Simulation summary

CuAsTe in Pmn21 by DFT-PBEsol -> wavenumber of the lowest-lying optical phonon at the Brillouin zone centre (negative if imaginary) 55.01 1/cm, electron-phonon coupling strength λ 0.426, electronic mean free path at T = 300 K 7.034 nm
Au2SbSn in R-3m by BEEF-vdW -> wavenumber of the lowest-lying optical phonon at the Brillouin zone centre (negative if imaginary) 70.50 1/cm
SiTi3 in Pm-3n, on the lattice of V3Si by DFT-PBEsol -> wavenumber of the lowest-lying optical phonon at the Brillouin zone centre (negative if imaginary) 217.2 1/cm
GeZn2 in Fm-3m by DFT (LDA) -> wavenumber of the lowest-lying optical phonon at the Brillouin zone centre (negative if imaginary) 131.4 1/cm
YSeI in Pmmn by HSE06+D3 -> wavenumber of the lowest-lying optical phonon at the Brillouin zone centre (negative if imaginary) 41.11 1/cm
Sr2ZnTe2F2 in P-4m2, +1.2% biaxial strain in the (100) plane by DFT-r2SCAN -> wavenumber of the lowest-lying optical phonon at the Brillouin zone centre (negative if imaginary) 62.64 1/cm, average electronic part of the relative permittivity 5.137, long-wavelength index of refraction (isotropic average) 2.267
B2GaP3 in P3m1 by DFT-PBEsol -> wavenumber of the lowest-lying optical phonon at the Brillouin zone centre (negative if imaginary) 104.2 1/cm
AuLaPdZn in R3m, on the lattice of LaPdCuZn by DFT-r2SCAN -> wavenumber of the lowest-lying optical phonon at the Brillouin zone centre (negative if imaginary) 87.49 1/cm
As2BaCa in P-6m2 by PET-OMAD-S (machine-learned potential) -> wavenumber of the lowest-lying optical phonon at the Brillouin zone centre (negative if imaginary) 95.24 1/cm
B2Ru3Sc in P6/mmm by DFT-HSE06 -> wavenumber of the lowest-lying optical phonon at the Brillouin zone centre (negative if imaginary) -111.1 1/cm
Hg4SSe4Zn in Imm2, on the lattice of ZnCd4SSe4 by PET-MAD-S 1.6 (machine-learned potential) -> wavenumber of the lowest-lying optical phonon at the Brillouin zone centre (negative if imaginary) 11.39 1/cm
AgCl4In in I-4, at 3 GPa by DFT-r2SCAN -> wavenumber of the lowest-lying optical phonon at the Brillouin zone centre (negative if imaginary) 33.59 1/cm
CsNa2Bi in Pmmn, -1.5% uniaxial strain along [010] by DFT-r2SCAN -> wavenumber of the lowest-lying optical phonon at the Brillouin zone centre (negative if imaginary) 36.59 1/cm
Zr4AuGaN2 in P-6m2 by DFT-PBEsol -> wavenumber of the lowest-lying optical phonon at the Brillouin zone centre (negative if imaginary) 61.52 1/cm, phonon-limited basal-plane resistivity at 300 K 39.77 μΩ·cm, phonon resistivity ρ_ph parallel to c at T = 300 K 115.2 μΩ·cm, electron-phonon coupling strength λ 0.547, electronic mean free path at T = 300 K 3.975 nm
FeMnV2 in Fm-3m by DFT-PBEsol -> wavenumber of the lowest-lying optical phonon at the Brillouin zone centre (negative if imaginary) 219.1 1/cm
AgCaCu in Imma by DFT-PBEsol -> wavenumber of the lowest-lying optical phonon at the Brillouin zone centre (negative if imaginary) 67.80 1/cm, electronic mean free path at T = 300 K 8.034 nm
Ir3Rh in Pm-3m by PET-OMat-S (machine-learned potential) -> wavenumber of the lowest-lying optical phonon at the Brillouin zone centre (negative if imaginary) 130.3 1/cm
F4KY in P4/mmm by DFT (LDA) -> wavenumber of the lowest-lying optical phonon at the Brillouin zone centre (negative if imaginary) 139.9 1/cm
Ti3Sn in Pm-3m, +1.6% biaxial strain in the (001) plane, other dimensions held by DFT-r2SCAN -> wavenumber of the lowest-lying optical phonon at the Brillouin zone centre (negative if imaginary) 148.9 1/cm
LaNi4Zn in Cmmm, on the lattice of LaPd4Zn by DFT-PBEsol -> wavenumber of the lowest-lying optical phonon at the Brillouin zone centre (negative if imaginary) 22.40 1/cm
AgAuCu2 in P2/m by SevenNet-0 (machine-learned potential) -> wavenumber of the lowest-lying optical phonon at the Brillouin zone centre (negative if imaginary) 31.37 1/cm
Cl4Fr2Sn in I4/mmm by DFT-r2SCAN (remark: doubtful) -> wavenumber of the lowest-lying optical phonon at the Brillouin zone centre (negative if imaginary) -54.56 1/cm
Ge3Y in Cmcm by CHGNet 0.3.0 (machine-learned potential) -> wavenumber of the lowest-lying optical phonon at the Brillouin zone centre (negative if imaginary) -36.32 1/cm
BaSi2 in P6/mmm by DFT-r2SCAN -> wavenumber of the lowest-lying optical phonon at the Brillouin zone centre (negative if imaginary) -90.74 1/cm
Ge2SSe in I4_1/amd, at 2 GPa by DFT-HSE06 -> wavenumber of the lowest-lying optical phonon at the Brillouin zone centre (negative if imaginary) -128.9 1/cm
AsMgPSn in I2_12_12_1 by PET-MAD-S 1.6 (machine-learned potential) -> wavenumber of the lowest-lying optical phonon at the Brillouin zone centre (negative if imaginary) 78.22 1/cm, lattice thermal conductivity at 300 K, averaged over x, y and z 12.64 W/(m·K), Tr(κ_L)/3 at 300 K with zero isotopic mass variance 13.08 W/(m·K)
SrCaZr2O6 in Imm2 by rigid-ion Morse (force field) -> wavenumber of the lowest-lying optical phonon at the Brillouin zone centre (negative if imaginary) 72.12 1/cm
Hf2IrCu in Fm-3m, on the lattice of Hf2FeCu by DFT-HSE06 -> wavenumber of the lowest-lying optical phonon at the Brillouin zone centre (negative if imaginary) 74.73 1/cm
CoGeSn in F-43m by DFT (LDA) -> wavenumber of the lowest-lying optical phonon at the Brillouin zone centre (negative if imaginary) 160.3 1/cm
Al4Ni in R-3m by HISS -> wavenumber of the lowest-lying optical phonon at the Brillouin zone centre (negative if imaginary) 103.6 1/cm
ScPt5Al2 in I4/mmm, on the lattice of YPt5Al2 by DFT-r2SCAN -> wavenumber of the lowest-lying optical phonon at the Brillouin zone centre (negative if imaginary) 65.66 1/cm
Mn10PbSi in C2/m by DFT-PBEsol (remark: doubtful) -> wavenumber of the lowest-lying optical phonon at the Brillouin zone centre (negative if imaginary) 64.20 1/cm